Simulation summary

| Formula | Space group | Method | Mean linear thermal expansion at 300 K in the full quasi-harmonic approximation by HSE06 [10⁻⁶/K] |
|---|---|---|---|
| monoclinic GaSiPN4 | #9 | fully quasi-harmonic phonons in HSE06 (with r2SCAN's k-mesh correction) | 1.5 |
| LaCoTeO6 | P6322 | fully quasi-harmonic phonons in HSE06 (with r2SCAN's k-mesh correction) | 4.1 |
| tetragonal CuCdBeAlTe4 | #82 | fully quasi-harmonic phonons in HSE06 (with r2SCAN's k-mesh correction) | 9.6 |
| chalcopyrite BeGeN2 | - | fully quasi-harmonic phonons in HSE06 (with r2SCAN's k-mesh correction) | 3.7 |